Simulation summary

At the HSE06 level, an Al$_\text{Ga}$-N$_\text{O}$ pair in monoclinic Ga1 In1 O4 Zn1 in P2/m, no. 10 (Ga and Zn ordered in rows, charge +2, spin 1/2, on the O site with 2 Ga and 2 Zn at a mean 1.99 Å, about Cs symmetry, nucleus: N with 1 O at 1.37 Å, 1 Al at 1.85 Å and 2 Zn at 2.11 to 2.12 Å, part of the defect and with the most spin) shows a PAW-sphere p spin population of the atom of 0.353 electrons.